Computed values

rhombohedral zinc hexafluorostannate (ZnSnF6) (R-3, No. 148), point defect Va(F), under the most favorable growth conditions for the defect by r²SCAN with HSE06 band edges → formation energy at the VBM for charge state +1 -2.99 eV, formation energy at the VBM for charge state 0 1.62 eV, formation energy at the VBM for charge state -1 6.53 eV
trigonal Al3 Ca3 O14 Sb1 Si2 (P321, No. 150), point defect Va(Si)^{×}, silicon-rich environment by DFT (r2SCAN) → net moment change 0.0 Bohr magnetons
m-hafnium(IV) oxide, point defect Ag(i) by hybrid DFT (HSE06) (remark: further charges may be stable) → (+2/+3) thermodynamic transition level above the valence band edge 1.02 eV, (+2/+3) thermodynamic transition level below the conduction band edge 4.69 eV, (+1/+2) thermodynamic transition level above the valence band edge 1.49 eV, (+1/+2) thermodynamic transition level below the conduction band edge 4.22 eV, (−1/+1) thermodynamic transition level above the valence band edge 4.80 eV, (−1/+1) thermodynamic transition level below the conduction band edge 0.92 eV
chalcopyrite GaAs0.5P0.5, point defect Va(P)^{×}, phosphorus-rich environment by DFT (r2SCAN) → unrelaxed E_form 4.15 eV, net moment change 0.9 Bohr magnetons
tetragonal yttrium thiophosphate (YPS4) (I4_1/acd, No. 142), point defect Va(Y), 8a position with (x, y, z) = (0, 0.25, 0.38) by hybrid DFT (HSE06) → (+1/+2) thermodynamic transition level above the valence band edge 0.07 eV, (+1/+2) thermodynamic transition level below the conduction band edge 3.13 eV, (−1/+1) thermodynamic transition level above the valence band edge 1.20 eV, (−1/+1) thermodynamic transition level below the conduction band edge 2.01 eV, (−3/−1) thermodynamic transition level above the valence band edge 1.58 eV, (−3/−1) thermodynamic transition level below the conduction band edge 1.63 eV
Y2Mo0.25Ti1.75O7 (Fd-3m), random alloy by hybrid DFT (HSE06) → computed energy gap 1.84 eV
orthorhombic Mg1 O5 Sn2 (Cmcm, No. 63), point defect Li(Mg) by r²SCAN with HSE06 band edges (remark: further charges may be stable) → (−1/0) thermodynamic transition level above the valence band edge 1.61 eV, (−1/0) thermodynamic transition level below the conduction band edge 1.99 eV
rhombohedral In6 Mo1 O12 (R-3, No. 148), point defect C(O), 18f (0.02, 0.18, 0.88), growth conditions giving the lowest defect formation energy by r²SCAN with HSE06 band edges → formation energy at the VBM for charge state +4 -8.66 eV, formation energy at the VBM for charge state +3 -5.82 eV, formation energy at the VBM for charge state +1 1.41 eV, formation energy at the VBM for charge state 0 4.29 eV, formation energy at the VBM for charge state -1 7.79 eV, formation energy at the VBM for charge state -2 9.95 eV